{"formula": "porous OSG (SiCOH) network of composition Si27C18O45H54 with three Si atoms for every two methyl groups", "case": "reaction Si-CH3 + HCl → Si-Cl + CH4 of one molecule with one Si-CH3 bond, at one 1.84 Å bond picked for a low product, with the attacked Si bonded to 3 O and 1 C, and the leaving C to 3 H and 1 Si at angles of 110°, 111° and 111° to the bond, at the transition state", "xc": "r²SCAN+rVV10", "remark": "the glass is a bond-switching model", "imaginary frequency (rest of the glass fixed) [cm^-1]": 285, "separation between the Si under attack and the departing C [Å]": 2.25, "d(Si–Cl) between the attacked atom and the Cl from the molecule [Å]": 2.73, "distance between the attacking molecule's chlorine and the transferring hydrogen [Å]": 1.85, "distance of the transferred hydrogen atom from the leaving carbon atom [Å]": 1.21}
{"formula": "B- and P-doped silica glass with B:P:Si = 3:2:14 (simulated as Si28B6P4O75)", "case": "reaction P=O + HF → P(F)-OH of one molecule with one P=O bond, at one 1.45 Å bond picked as typical, with the attacked P bonded to O at 1.45, O at 1.57, O at 1.57 and O at 1.58 Å, and the double bond's O to P at 1.45 Å, the 2nd of 2 such, at the transition state", "xc": "r²SCAN+rVV10", "remark": "the glass is a bond-switching model", "imaginary frequency (rest of the glass fixed) [cm^-1]": 438, "distance from the attacked P to the double bond's O [Å]": 1.54, "d(P–F) between the attacked atom and the F from the molecule [Å]": 2.18, "distance between the attacking molecule's fluorine and the transferring hydrogen [Å]": 1.39, "distance from the double bond's O to the transferred H [Å]": 1.06}
{"formula": "amorphous hydrogenated silicon with 10 at.% hydrogen content (simulated as H12Si108)", "case": "reaction Si-Si + H2O → Si-OH + H-Si of one molecule with one Si-Si bond, at one 2.45 Å bond picked for a low transition state, with the attacked Si bonded to 1 H and 3 Si, and the leaving Si to 4 Si at angles of 109°, 119° and 122° to the bond, at the transition state", "xc": "r²SCAN+rVV10", "remark": "a learned potential made the glass", "imaginary frequency (rest of the glass fixed) [cm^-1]": 158, "separation between the attacked Si and the departing Si [Å]": 3.02, "d(Si–O) between the attacked atom and the O from the molecule [Å]": 1.83, "distance between the attacking molecule's oxygen and the transferring hydrogen [Å]": 1.03, "distance of the transferred hydrogen atom from the leaving silicon atom [Å]": 2.24}
{"formula": "SiOCN (amorphous, 11 at% H, model formula Si40O40N18C10H14)", "case": "reaction Si-N + HF → Si-F + H-N of one molecule with one Si-N bond, at one 1.73 Å bond picked for a low transition state, with the attacked Si bonded to 3 O and 1 N, and the leaving N to 1 H and 2 Si at angles of 116° and 116° to the bond, at the transition state", "xc": "r²SCAN+rVV10", "remark": "the glass is a bond-switching model; the highest of 2 saddles", "imaginary frequency (rest of the glass fixed) [cm^-1]": 136, "separation between the Si under attack and the departing N [Å]": 1.86, "d(Si–F) between the attacked atom and the F from the molecule [Å]": 2.25, "distance between the attacking molecule's fluorine and the transferring hydrogen [Å]": 1.72, "distance of the transferred hydrogen atom from the leaving nitrogen atom [Å]": 1.04}
{"formula": "SiBCN (amorphous, 8 at% H, model formula Si28B24N54C8H10)", "case": "reaction B-N + NH3 → B-NH2 + H-N of one molecule with one B-N bond, at one 1.58 Å bond picked as typical, with the attacked B bonded to 3 N, and the leaving N to 3 B and 1 Si at angles of 103°, 106° and 136° to the bond, at the transition state", "xc": "r²SCAN+rVV10", "remark": "the glass is a bond-switching model", "imaginary frequency (rest of the glass fixed) [cm^-1]": 706, "separation between the B under attack and the departing N [Å]": 2.74, "d(B–N) between the attacked atom and the N from the molecule [Å]": 1.50, "distance between the attacking molecule's nitrogen and the transferring hydrogen [Å]": 1.18, "distance of the transferred hydrogen atom from the leaving nitrogen atom [Å]": 1.33}
{"formula": "hydrogenated a-SiCN containing 39 atom % H (Si36N22C28H54 supercell)", "case": "reaction Si-N + H2S → Si-SH + H-N of one molecule with one Si-N bond, at one 1.79 Å bond picked for a low product, with the attacked Si bonded to 4 N, and the leaving N to 3 Si at angles of 112° and 127° to the bond, at the transition state", "xc": "r²SCAN+rVV10", "remark": "the glass is a bond-switching model", "imaginary frequency (rest of the glass fixed) [cm^-1]": 1261, "separation between the Si under attack and the departing N [Å]": 1.94, "d(Si–S) between the attacked atom and the S from the molecule [Å]": 2.38, "distance between the attacking molecule's sulfur and the transferring hydrogen [Å]": 1.67, "distance of the transferred hydrogen atom from the leaving nitrogen atom [Å]": 1.38}
{"formula": "amorphous LaAlO3 network", "case": "reaction La-O + NH3 → La-NH2 + H-O of one molecule with one La-O bond, at one 2.45 Å bond picked as typical, with the attacked La bonded to 6 O, and the leaving O to 1 Al and 3 La at angles of 99°, 112° and 121° to the bond, at the transition state", "xc": "r²SCAN+rVV10", "remark": "a learned potential made the glass; other bonds change too; the attacked bond doesn't fully break; a higher saddle may lie on the way", "imaginary frequency (rest of the glass fixed) [cm^-1]": 83, "separation between the La under attack and the departing O [Å]": 2.70, "d(La–N) between the attacked atom and the N from the molecule [Å]": 2.57, "distance between the attacking molecule's nitrogen and the transferring hydrogen [Å]": 1.34, "distance of the transferred hydrogen atom from the leaving oxygen atom [Å]": 1.13}
{"formula": "amorphous InGaZnO4 network", "case": "reaction Ga-O + H2 → Ga-H + H-O of one molecule with one Ga-O bond, at one 2.01 Å bond picked as typical, with the attacked Ga bonded to 5 O, and the leaving O to 2 Ga and 2 Zn at angles of 89°, 106° and 126° to the bond, at the transition state", "xc": "r²SCAN+rVV10", "remark": "a learned potential made the glass; other bonds change too; reducing the cations instead may be far more favourable", "imaginary frequency (rest of the glass fixed) [cm^-1]": 348, "separation between the Ga under attack and the departing O [Å]": 3.33, "distance between the attacked Ga and the attacking H of the molecule [Å]": 1.78, "H···H distance (attacking atom of the molecule to transferred atom) [Å]": 0.83, "distance of the transferred hydrogen atom from the leaving oxygen atom [Å]": 1.44}
{"formula": "amorphous SiO_x (x = 1.5) in a supercell of composition Si44O66", "case": "reaction Si-Si + HF → Si-F + H-Si of one molecule with one Si-Si bond, at one 2.33 Å bond picked for a low transition state, with the attacked Si bonded to 2 O and 2 Si, and the leaving Si to 2 O and 2 Si at angles of 101°, 111° and 122° to the bond, at the transition state", "xc": "r²SCAN+rVV10", "remark": "the glass is a bond-switching model; the highest of 2 saddles", "imaginary frequency (rest of the glass fixed) [cm^-1]": 693, "separation between the attacked Si and the departing Si [Å]": 2.58, "d(Si–F) between the attacked atom and the F from the molecule [Å]": 2.93, "distance between the attacking molecule's fluorine and the transferring hydrogen [Å]": 1.43, "distance of the transferred hydrogen atom from the leaving silicon atom [Å]": 1.76}
{"formula": "amorphous HfSiO4 network", "case": "reaction Hf-O + NH3 → Hf-NH2 + H-O of one molecule with one Hf-O bond, at one 1.97 Å bond picked for a low transition state and for a low product, with the attacked Hf bonded to 6 O, and the leaving O to 2 Hf at an angle of 107° to the bond, at the transition state", "xc": "r²SCAN+rVV10", "remark": "a learned potential made the glass; other bonds change too; the attacked bond doesn't fully break", "imaginary frequency (rest of the glass fixed) [cm^-1]": 693, "separation between the Hf under attack and the departing O [Å]": 2.04, "d(Hf–N) between the attacked atom and the N from the molecule [Å]": 3.37, "distance between the attacking molecule's nitrogen and the transferring hydrogen [Å]": 1.57, "distance of the transferred hydrogen atom from the leaving oxygen atom [Å]": 1.10}
{"formula": "amorphous Ta2O5 network", "case": "reaction Ta-O + H2O → Ta-OH + H-O of one molecule with one Ta-O bond, TS for attack on Ta with 5 O ligands, at one bond of length 1.85 Å selected for a low transition state, leaving O attached to 2 Ta at 134° relative to the bond", "xc": "r²SCAN+rVV10", "remark": "a learned potential made the glass; other bonds change too; the attacked bond doesn't fully break; a higher saddle may lie on the way", "imaginary frequency (rest of the glass fixed) [cm^-1]": 964, "separation between the Ta under attack and the departing O [Å]": 1.96, "d(Ta–O) between the attacked atom and the O from the molecule [Å]": 2.35, "distance between the attacking molecule's oxygen and the transferring hydrogen [Å]": 1.25, "distance of the transferred hydrogen atom from the leaving oxygen atom [Å]": 1.21}
{"formula": "hydrogenated amorphous silicon carbide (SiC:H) with 42% H (modelled as Si40C44H60)", "case": "reaction Si-CH3 + NH3 → Si-NH2 + CH4 of one molecule with one Si-CH3 bond, at one 1.89 Å bond picked as typical, with the attacked Si bonded to 4 C, and the leaving C to 3 H and 1 Si at angles of 104°, 109° and 122° to the bond, at the transition state", "xc": "r²SCAN+rVV10", "remark": "the glass is a bond-switching model", "imaginary frequency (rest of the glass fixed) [cm^-1]": 769, "separation between the Si under attack and the departing C [Å]": 2.66, "d(Si–N) between the attacked atom and the N from the molecule [Å]": 1.93, "distance between the attacking molecule's nitrogen and the transferring hydrogen [Å]": 1.12, "distance of the transferred hydrogen atom from the leaving carbon atom [Å]": 1.57}